Calculated properties

rev-vdW-DF2 run on bare CoSi2(111), ending in a Si-Co-Si trilayer, ordered monolayer of the thiol C8H18S (R-SH → RS* + ½ H2, R = octyl), molecular coverage 3.28 nm⁻², 2 per periodic cell (remark: this kind of calculation missed its lab check; such tilts were far too large) finished: mean tilt angle θ of the tails relative to the surface normal = 55.5 deg
DFT-PBEsol run on B4 OZn, interstitial Ni atom, in the lowest-energy configuration along its migration path (remark: a rival form or path lies close; the supercell may bias an open shell's anisotropy; not checked against measurements) finished: P_min (q = +2, E_F at VBM), lowest principal value of the elastic dipole tensor P_ij (P > 0 for expansion) = 7.8 eV, middle of the three eigenvalues of the elastic dipole P, charge state q = +2, Fermi level pinned at the VBM, P > 0 for expansion = 12.6 eV, largest principal value of the elastic dipole tensor in charge state +2 with the Fermi level at the VBM (positive for lattice expansion) = 12.6 eV
DFT (r2SCAN) run on a-InZnO (In:Zn = 2:1), Zn atom (neighbours O at 1.87, 1.95 and 2.16 Å; H at 1.60 Å; nearest metal Zn at 2.61 Å; 1.6 Å from the defect) at an O vacancy holding two H (charge 0; as two H on metals; the missing O was bonded to 1 In and 2 Zn; nearest metals Zn at 2.0 Å, In at 2.1 Å, Zn at 2.3 Å, In at 3.4 Å and In at 3.4 Å) (remark: such values missed their lab check; a learned potential made the glass) finished: C_Q (e²qQ/h) of ⁶⁷Zn = -31.1 MHz, quadrupolar asymmetry = 0.59
DFT (r2SCAN) run on Al₂Lu (Fd3̄m), Lu vacancy adjacent to an interstitial O atom (remark: not checked against measurements) finished: formation energy relative to the most stable O site in the extreme Al-rich limit, where a native defect has zero formation energy = 0.47 eV, formation energy relative to the most stable O site in the extreme Lu-rich limit, where a native defect has zero formation energy = 2.79 eV, E_f − E_f,min for O sites at mid-range chemical potentials = 1.63 eV